{"formula": "second transition state in the aqueous cleavage of the Si-O bond of Si(CH3)(OH)2-OSi(OH)3 (a cluster model of a low-k organosilicate) by acid hydrolysis with H3O⁺", "case": "3 further explicit waters, etchant at 1 mol/L, associative path; at this point: Si-O breaks and H transfer", "xc": "B3LYP-D4/C-PCM", "Si–O(leaving group) distance [Å]": 2.201, "magnitude of the imaginary vibrational frequency [cm-1]": 62}
{"formula": "fourth transition state in the aqueous cleavage of the Si-O bond of Si(OH)F2-OSiH3 (a cluster model of SiO2) by HO2⁻ (keeping its O-O bond)", "case": "3 further explicit waters, etchant at 1 mol/L, associative path; at this point: Si-O breaks", "xc": "B3LYP-D4/C-PCM", "Si–O(leaving group) distance [Å]": 2.258, "magnitude of the imaginary vibrational frequency [cm-1]": 91}
{"formula": "the fourth transition state in the aqueous cleavage of the Si-O bond of Si(OSiH3)(OH)2-OSiH3 (a cluster model of SiO2) by water (helped by NH4⁺)", "case": "3 further explicit waters, etchant at 1 mol/L, associative path; at this point: Si-O breaks", "xc": "B3LYP-D4/C-PCM", "Si–O(leaving group) distance [Å]": 2.185, "magnitude of the imaginary vibrational frequency [cm-1]": 89}
{"formula": "the fifth intermediate in the aqueous cleavage of the Si-O bond of Si(NH2)3-OSiH3 (a cluster model of silicon oxynitride) by HF with H3O⁺", "case": "3 further explicit waters, etchant at 1 mol/L, its parts already together, associative path; at this point: adduct", "xc": "B3LYP-D4/C-PCM", "Si–O(leaving group) distance [Å]": 1.920, "Si–F bond distance (new bond) [Å]": 1.717, "bond angle between the newly attached and departing groups [degrees]": 83}
{"formula": "first transition state in the aqueous cleavage of the Si-O bond of Si(OH)-O at a corner of the prism Si6O9, on the edge between its two triangles, whose other corners bear H (a cluster model of SiO2) by acid hydrolysis with H3O⁺", "case": "3 further explicit waters, etchant at 1 mol/L, associative path; at this point: Si-O forms", "xc": "B3LYP-D4/C-PCM", "Si–O(leaving group) distance [Å]": 1.641, "magnitude of the imaginary vibrational frequency [cm-1]": 104, "forming Si–O bond distance [Å]": 2.401, "forming bond–leaving group bond angle [degrees]": 81}
{"formula": "second transition state in the aqueous cleavage of the Si-O bond of Si(CH3)(OH)2-OSiH3 (a cluster model of a low-k organosilicate) by water (helped by NH3)", "case": "3 further explicit waters, etchant at 1 mol/L, associative path; at this point: Si-O breaks", "xc": "B3LYP-D4/C-PCM", "Si–O(leaving group) distance [Å]": 2.254, "magnitude of the imaginary vibrational frequency [cm-1]": 167}
{"formula": "second transition state in the aqueous cleavage of the Si-O bond of SiF2-O in the ring SiF2O(SiH2O)3 (a cluster model of SiO2) by HF with H3O⁺", "case": "3 further explicit waters, etchant at 1 mol/L, its parts already together, associative path; at this point: H transfer", "xc": "B3LYP-D4/C-PCM", "Si–O(leaving group) distance [Å]": 1.627, "magnitude of the imaginary vibrational frequency [cm-1]": 361}
{"formula": "the first transition state in the aqueous cleavage of the Si-O bond of Si(OH)3-OB(OH)3⁻ (a cluster model of borosilicate glass) by F⁻", "case": "3 further explicit waters, etchant at 1 mol/L, associative path; at this point: Si-F forms", "xc": "B3LYP-D4/C-PCM", "remark": "continuum solvation is poor at so high a charge", "Si–O(leaving group) distance [Å]": 1.616, "magnitude of the imaginary vibrational frequency [cm-1]": 161, "forming Si–F bond distance [Å]": 2.102, "forming bond–leaving group bond angle [degrees]": 87}
{"formula": "third intermediate in the aqueous cleavage of the Si-O bond of Si(OH)2F-OSi(OH)3 (a cluster model of SiO2) by water", "case": "3 further explicit waters, in pure water, associative path; at this point: adduct", "xc": "B3LYP-D4/C-PCM", "Si–O(leaving group) distance [Å]": 1.893}
{"formula": "first transition state in the aqueous cleavage of the Si-O bond of Si(CH3)(OCH3)(CH2OC(O)(C(CH3)(=CH2)))-OCH3 by acid hydrolysis with H3O⁺", "case": "3 further explicit waters, etchant at 1 mol/L, associative path; at this point: Si-O forms and H transfer", "xc": "B3LYP-D4/C-PCM", "Si–O(leaving group) distance [Å]": 1.790, "magnitude of the imaginary vibrational frequency [cm-1]": 96, "forming Si–O bond distance [Å]": 2.450, "forming bond–leaving group bond angle [degrees]": 177}
{"formula": "third intermediate in the aqueous cleavage of the Si-O bond of Si(NH2)3-OSiH3 (a cluster model of silicon oxynitride) by HF", "case": "3 further explicit waters, etchant at 1 mol/L, associative path; at this point: adduct", "xc": "B3LYP-D4/C-PCM", "Si–O(leaving group) distance [Å]": 1.756, "Si–F bond distance (new bond) [Å]": 1.732, "bond angle between the newly attached and departing groups [degrees]": 90}
{"formula": "fifth transition state in the aqueous cleavage of the Si-O bond of Si(NH2)3-OSiH3 (a cluster model of silicon oxynitride) by water", "case": "3 further explicit waters, in pure water, associative path; at this point: Si-O breaks", "xc": "B3LYP-D4/C-PCM", "Si–O(leaving group) distance [Å]": 2.478, "magnitude of the imaginary vibrational frequency [cm-1]": 129}
{"formula": "product complex of the gas-phase ligand exchange Al(CH3CH(CH3)O)(CH3)2 + Si2H6 → AlH(CH3)2 + CH3CH(CH3)OSiH2SiH3", "case": "singlet", "xc": "ωB97X-D3(BJ)", "Si–O distance (bond formed in the reaction) [Å]": 1.71, "Si-O MBO (bond formed on reaction)": 0.85}
{"formula": "first transition state in the aqueous cleavage of the Si-O bond of Si(OH)2F-OSi(OH)3 (a cluster model of SiO2) by water (helped by NH4⁺)", "case": "3 further explicit waters, etchant at 1 mol/L, associative path; at this point: Si-O forms", "xc": "B3LYP-D4/C-PCM", "Si–O(leaving group) distance [Å]": 1.620, "magnitude of the imaginary vibrational frequency [cm-1]": 163, "forming Si–O bond distance [Å]": 2.271, "forming bond–leaving group bond angle [degrees]": 83}
{"formula": "second intermediate in the aqueous cleavage of the Si-O bond of Si(OH)F2-OH by acid hydrolysis with H3O⁺", "case": "3 further explicit waters, etchant at 1 mol/L, associative path; at this point: adduct", "xc": "B3LYP-D4/C-PCM", "Si–O(leaving group) distance [Å]": 1.698}
{"formula": "the third transition state in the aqueous cleavage of the Si-O bond of Si(OH)2F-OSiH3 (a cluster model of SiO2) by HF with H3O⁺", "case": "3 further explicit waters, etchant at 1 mol/L, its parts already together, associative path; at this point: Si-O breaks", "xc": "B3LYP-D4/C-PCM", "Si–O(leaving group) distance [Å]": 2.272, "magnitude of the imaginary vibrational frequency [cm-1]": 123}
{"formula": "first transition state in the aqueous cleavage of the Si-O bond of SiH(OH)2-OSiH3 (a cluster model of hydrogen silsesquioxane) by water", "case": "3 further explicit waters, in pure water, associative path; at this point: Si-O forms and 2 H transfers", "xc": "B3LYP-D4/C-PCM", "Si–O(leaving group) distance [Å]": 1.757, "magnitude of the imaginary vibrational frequency [cm-1]": 690, "forming Si–O bond distance [Å]": 1.823, "forming bond–leaving group bond angle [degrees]": 178}
{"formula": "first transition state of Si-O bond breaking in the wet etching of SiO2 by aqueous HF2⁻ (cluster model Si(OH)3-OSiH3)", "case": "4 further explicit waters, etchant at 1 mol/L, associative path; at this point: Si-F forms and H transfer", "xc": "B3LYP-D4/C-PCM", "Si–O(leaving group) distance [Å]": 1.673, "magnitude of the imaginary vibrational frequency [cm-1]": 160, "forming Si–F bond distance [Å]": 2.170, "forming bond–leaving group bond angle [degrees]": 177}
{"formula": "intermediate in the aqueous cleavage of the Si-O bond of SiH2(OH)-OSiH3 (a cluster model of hydrogen silsesquioxane) by F⁻", "case": "3 further explicit waters, etchant at 1 mol/L, associative path; at this point: adduct", "xc": "B3LYP-D4/C-PCM", "Si–O(leaving group) distance [Å]": 1.794, "Si–F bond distance (new bond) [Å]": 1.771, "bond angle between the newly attached and departing groups [degrees]": 179}
{"formula": "the second transition state in the aqueous cleavage of the Si-O bond of Si(CH3)(OH)2-OH (a cluster model of a low-k organosilicate) by HF", "case": "3 further explicit waters, etchant at 1 mol/L, associative path; at this point: 2 H transfers", "xc": "B3LYP-D4/C-PCM", "Si–O(leaving group) distance [Å]": 1.702, "magnitude of the imaginary vibrational frequency [cm-1]": 666}
{"formula": "the second intermediate in the aqueous cleavage of the Si-O bond of SiF2-O in the ring SiF2O(SiH2O)3 (a cluster model of SiO2) by HF with H3O⁺", "case": "3 further explicit waters, etchant at 1 mol/L, its parts already together, associative path; at this point: adduct", "xc": "B3LYP-D4/C-PCM", "Si–O(leaving group) distance [Å]": 1.621}
{"formula": "post-reactive complex for Si(OCH3)3(CH2CH2CH3) + Si(NH2)4 → Si(NH2)(OCH3)2(CH2CH2CH3) + Si(NH2)3(OCH3) (gas phase)", "case": "singlet; second reactant: a molecular model of an amino group; surface modeled: silicon nitride", "xc": "ωB97X-D3(BJ)", "Si–O distance (bond formed in the reaction) [Å]": 1.66, "Si-O MBO (bond formed on reaction)": 1.05}
{"formula": "second transition state in the aqueous cleavage of the Si-O bond of Si(OH)3-OSi(OH)3 (a cluster model of SiO2) by acid hydrolysis with H3O⁺", "case": "2 further explicit waters, etchant at 1 mol/L, associative path; at this point: Si-O breaks and H transfer", "xc": "B3LYP-D4/C-PCM", "Si–O(leaving group) distance [Å]": 2.224, "magnitude of the imaginary vibrational frequency [cm-1]": 126}
{"formula": "the third transition state in the aqueous cleavage of the Si-O bond of Si(OH)F2-OH by HF", "case": "3 further explicit waters, etchant at 1 mol/L, associative path; at this point: Si-O breaks", "xc": "B3LYP-D4/C-PCM", "remark": "the vibrations don't confirm a saddle", "Si–O(leaving group) distance [Å]": 2.644, "magnitude of the imaginary vibrational frequency [cm-1]": 21}